Simulation summary

[DFT (r2SCAN)] Sn2ZnEr (P4/nmm): nearest-neighbour bond length d(Zn–Sn) = 2.79 angstrom, shortest Sn–Sn distance = 3.05 angstrom, nearest-neighbour bond length d(Er–Sn) = 3.12 angstrom
[DFT (r2SCAN)] CrNaAsO (Pmma): ε″ (interband, 0.5 eV) = 7.4, ε″ (interband, 0.75 eV) = 7.6, ε″ (interband, 1 eV) = 9.1, ε″ (interband, 1.25 eV) = 7.1, ε″ (interband, 1.5 eV) = 4.9, ε″ (interband, 2 eV) = 6.6
[r2SCAN with spin–orbit coupling] MgSr2SbAs (Cmc2_1): r²SCAN bandgap including SOC = 1.15 eV
[DFT (r2SCAN)] LaRh3SiB (Cmcm): reflectivity for light of wavelength 450 nm = 48 %, reflectivity for light of wavelength 550 nm = 47 %, reflectivity for light of wavelength 633 nm = 52 %, reflectivity for light of wavelength 650 nm = 52 %
[r2SCAN+rVV10] Y4SnSe2S (Imma): mean imaginary part of the interband dielectric function from 800 to 2500 nm = 13
[r2SCAN+rVV10] Ga4NaI5 (I4/m): volume = 34.2 Å³ per atom
[hybrid DFT (HSE06)] PtRa2H4 (I4/mmm): theoretical smallest valence-to-conduction band separation at the same k-point = 2.58 eV, theoretical SOC-corrected band gap = 2.28 eV, theoretical minimum vertical band gap in the presence of SOC = 2.34 eV
[DFT (r2SCAN)] Al3Rh2NiZr3 (P-62m): nearest-neighbour bond length d(Ni–Al) = 2.45 angstrom, nearest-neighbour bond length d(Rh–Al) = 2.73 angstrom, nearest-neighbour bond length d(Zr–Rh) = 2.76 angstrom